sodium manganese bromide Na3MnBr6 (space group C2/c) | HSE06 hybrid DFT | theoretical least direct gap: 0.89 eV